Computed values

| compound | symmetry | method | result |
|---|---|---|---|
| Ca3Ni3PdO8 | R-3m | r2SCAN+U | specific heat capacity at constant volume c_V (T = 298 K) 0.559 J g⁻¹ K⁻¹ |
| trigonal AgNiIrF6 | P-31c | r2SCAN+U | per-axis rms displacement of Ag atoms from equilibrium at 0 K 0.045 Å; per-axis rms displacement of Ni atoms from equilibrium at 0 K 0.044 Å; per-axis rms displacement of Ir atoms from equilibrium at 0 K 0.033 Å; per-axis rms displacement of F atoms from equilibrium at 0 K 0.065 Å |